Calculated properties

- Ag₃PTe₄ (space group P4̄3m): HSE06 density of states within about 0.2 eV of the Fermi energy 0.279 states/eV per atom